Cd₃Sn₂Se₂Te₃ (C2/m), lattice parameters set to Pb₃Sn₂Se₂Te₃ values
functional: LDA
calculated band-gap energy: 0.00 eV

Ru-Pt-Pd-Ni compound Ru₂PtPdNi₄ (Pmm2), +2% (010) biaxial strain
functional: r2SCAN
average volume per atom: 12.7 Å³/atom

cobalt silicide Co₅Si₆ (Immm)
functional: PET-OMat-S (machine-learned potential)
average volume per atom: 11.3 Å³/atom

Nb₄Rh₄As₃P (Pm)
functional: r2SCAN
a-axis length: 6.445 Å
b-axis lattice constant: 3.836 Å
c lattice constant: 7.343 Å
density: 9.505 g/cc
mean NN distance: 2.468 Å
angle between the a and c axes of the conventional cell: 90.03 degrees

MgH₁₂TeO₉ (R3)
functional: r2SCAN
bulk elastic modulus: 37 GPa

Mg-Pt-Ga compound MgPt₂Ga (Fm-3m)
functional: HSE06
calculated band-gap energy: 0.00 eV

CuBiSb (I4mm)
functional: r2SCAN+SOC
remark: doubtful: it includes the strain energy of another functional's geometry
formation enthalpy: 0.29 eV atom⁻¹

rubidium iron fluoride Rb₂FeF₅ (P4/mmm)
functional: mBEEF
remark: doubtful: it includes the strain energy of another functional's geometry
formation enthalpy: -2.86 eV atom⁻¹

Al₃P₂As (P3m1), at 4 GPa
functional: GW (G₀W₀@LDA)
calculated lowest direct bandgap: 3.079 eV

titanium tantalum magnesium carbide Ti₃TaMg₂C₂ (P3m1)
functional: PET-MAD-S 1.6 (machine-learned potential)
average volume per atom: 15.2 Å³/atom

MgZn₅S₄Se₂ (P3m1), at 1 GPa
functional: r2SCAN
harmonic average of the effective mass of holes over crystal directions: 0.458 mₑ

LiNbO3-type ZnSnO3 (R3c), +3.6% uniaxial strain along [1-100], other dimensions held
functional: WC
calculated band-gap energy: 1.08 eV
measured: unstrained ZnSnO3 (R3c): band gap 3.4 eV